DFT results

According to DFT (PBE), Ta2CN in P-6m2 (remark: doubtful: it includes the strain energy of another functional's geometry) has an E_rel (reference: Imm2 ordering, 62% unlike pairs) of -5.992 meV/atom.